Computed values

## MoW$_3$Se$_8$ (No. 187), neutral Se vacancy (site 1 of 4), relative to the pure elements, supercell of 36 atoms
PBE results
remark: doubtful: it includes the strain energy of another functional's geometry
E$_{form}$: 2.78 eV

## bcc gold, (110) slab, 4.7 Å thick film
PW91 results
E$_{surf}$: 1.12 J/m2
measured: Au (Fm-3m): mean surface energy 1.4 J/m² (solid-vapor)

## CuCdMg$_4$O$_6$ (No. 10), neutral O vacancy (site 3 of 4), 24-atom host supercell
PBEsol0 results
remark: doubtful
calculated energy separation between the highest filled and lowest empty states: 0.000 eV
net spin magnetic moment per cell: 0.500 Bohr magnetons
maximum atom-resolved spin moment: 0.209 Bohr magnetons

## ZrSn3Si4S2O14 (Pm)
PW91 results
remark: doubtful: it includes the strain energy of another functional's geometry
formation energy: -2.00 eV atom⁻¹